DFT results

| formula | symmetry | system | experiment | theory | remark | hole mass (harmonic mean over directions) [m_e] |
|---|---|---|---|---|---|---|
| C5 Si4 Ti1 | R3m, No. 160 | - | - | PBEsol | - | 0.800 |
| AlN (aluminium nitride) | - | nanosheet | - | PBEsol+D3(BJ) | - | 1.464 |
| NiO (nickelous oxide) | R-3m, No. 166 | uniaxial strain ∥ [11-20]: +1% | unstrained NiO (rocksalt, Fm-3m): hole mass = 6 m_e | PBEsol | doubtful | 0.976 |
| ordered Sn0.25Si0.75O2 | C2, No. 5 | - | - | RPBE | doubtful | 4.122 |
| As4 Ba3 Sn2 | P21/c, No. 14 | +3.6% [001] uniaxial strain, lateral dimensions fixed | - | PBEsol | - | 1.115 |
| S4 Sn1 Ti1 | P3m1, No. 156 | uniaxial strain ∥ [11-20]: -0.75% | - | PBE+D3(BJ) | doubtful | 0.234 |
| ordered Mg0.5Hg0.5In2S4 | F-43m, No. 216 | biaxial ε∥ = +3%, (110) plane | - | GLLB-SC | - | 1.050 |
| Li2NbPO6 | R3 | - | - | mBJ | doubtful | 3.640 |
| ordered GaSe0.5S0.5 | P-6m2, No. 187 | uniaxial strain ∥ [1-100]: -1% | - | revPBE+D3(BJ) | - | 0.326 |
| GaAlO3 | R3 | - | - | PBEsol | - | 1.678 |
| ordered Sn0.5Si0.5O2 | I41md, No. 109 | - | - | PBEsol | - | 1.375 |
| BaCd2P2 | P-3m1 | +1% biaxial strain in the (11-20) plane | - | WC | - | 0.117 |